According to PBEsol, monoclinic ordered MgSe0.4Te0.6 (100) (C2/m) (9.2 Å thin film) has an electron affinity of 3.80 eV.